Computed values

Task: estimate the PBEsol result for MgTiSe3 (space group R-3).
Answer: elastic stiffness c33 99.81 GPa, elastic stiffness c44 26.71 GPa, isotropic Poisson ratio (VRH) 0.314, polycrystalline longitudinal sound velocity 4.614 km s⁻¹, transverse elastic wave velocity in the polycrystal 2.401 km s⁻¹ and elastic Debye temperature θ_D 287.0 K

Task: estimate the PBEsol result for SnAlKO4 (space group I-4, No. 82).
Answer: elastic stiffness c33 32.47 GPa, elastic stiffness c44 15.31 GPa, isotropic Poisson ratio (VRH) 0.318, polycrystalline longitudinal sound velocity 4.045 km s⁻¹, transverse elastic wave velocity in the polycrystal 2.092 km s⁻¹ and elastic Debye temperature θ_D 268.0 K

Q: What does r2SCAN give for InAg5 (space group P-62m, No. 189)?
A: The elastic stiffness c33 is 155.4 GPa, the elastic stiffness c44 is 20.93 GPa, the isotropic Poisson ratio (VRH) is 0.378, the polycrystalline longitudinal sound velocity is 3.607 km s⁻¹, the transverse elastic wave velocity in the polycrystal is 1.598 km s⁻¹ and the elastic Debye temperature θ_D is 205.1 K.

Q: What does PBEsol give for Al5P3Sb2 (space group I-4m2, No. 119)?
A: The elastic stiffness c33 is 100.1 GPa, the elastic stiffness c44 is 45.67 GPa, the isotropic Poisson ratio (VRH) is 0.280, the Vickers hardness H_V from an empirical formula is 5.546 GPa, the polycrystalline longitudinal sound velocity is 6.023 km s⁻¹ and the transverse elastic wave velocity in the polycrystal is 3.329 km s⁻¹.

Q: What does HSE06 give for PbGaHf4 (space group I422, No. 97)?
A: The elastic stiffness c33 is 237.7 GPa, the elastic stiffness c44 is 85.44 GPa, the isotropic Poisson ratio (VRH) is 0.244, the polycrystalline longitudinal sound velocity is 4.156 km s⁻¹, the transverse elastic wave velocity in the polycrystal is 2.419 km s⁻¹ and the elastic Debye temperature θ_D is 287.5 K.

Task: estimate the PBEsol result for Ti2BP (space group P63/mmc, No. 194).
Answer: elastic stiffness c33 331.2 GPa, elastic stiffness c44 160.2 GPa, isotropic Poisson ratio (VRH) 0.242, polycrystalline longitudinal sound velocity 8.408 km s⁻¹, transverse elastic wave velocity in the polycrystal 4.902 km s⁻¹ and elastic Debye temperature θ_D 687.4 K

Task: estimate the PBEsol result for GaAl2As2Bi (space group I-4m2).
Answer: elastic stiffness c33 90.71 GPa, elastic stiffness c44 39.66 GPa, isotropic Poisson ratio (VRH) 0.267, polycrystalline longitudinal sound velocity 4.433 km s⁻¹, transverse elastic wave velocity in the polycrystal 2.499 km s⁻¹ and elastic Debye temperature θ_D 280.9 K

Task: estimate the PBEsol result for Hf4RhIn (space group P4/mmm).
Answer: elastic stiffness c33 143.8 GPa, elastic stiffness c44 83.51 GPa, directionally averaged bare plasma frequency 3.724 eV, intraband plasma frequency ω_p (E ∥ ab) 4.266 eV, free-carrier plasma energy in the c direction 2.282 eV and orientationally averaged ρλ figure of merit 15.92 10⁻¹⁶ Ω m²

Q: What does PBEsol give for W2PtCoP4 (space group P-3m1, No. 164)?
A: The elastic stiffness c33 is 417.9 GPa, the elastic stiffness c44 is 144.2 GPa, the isotropic Poisson ratio (VRH) is 0.300, the polycrystalline longitudinal sound velocity is 5.817 km s⁻¹, the transverse elastic wave velocity in the polycrystal is 3.111 km s⁻¹ and the elastic Debye temperature θ_D is 431.0 K.

Q: What does HSE06 give for Zr4PdAu (space group P4/mmm)?
A: The elastic stiffness c33 is 153.6 GPa, the elastic stiffness c44 is 73.73 GPa, the isotropic Poisson ratio (VRH) is 0.315, the polycrystalline longitudinal sound velocity is 4.722 km s⁻¹, the transverse elastic wave velocity in the polycrystal is 2.455 km s⁻¹ and the elastic Debye temperature θ_D is 298.7 K.

Q: What does PBEsol give for Li4Cu3Au (space group P4/mmm, No. 123)?
A: The elastic stiffness c33 is 78.51 GPa, the elastic stiffness c44 is 42.74 GPa and the isotropic Poisson ratio (VRH) is 0.291.

Q: What does vdW-DF-cx give for Sn2Mg2Sr (space group I4/mmm, No. 139)?
A: The elastic stiffness c33 is 75.35 GPa, the elastic stiffness c44 is 13.01 GPa, the isotropic Poisson ratio (VRH) is 0.315, the polycrystalline longitudinal sound velocity is 3.864 km s⁻¹, the transverse elastic wave velocity in the polycrystal is 2.008 km s⁻¹ and the elastic Debye temperature θ_D is 219.9 K.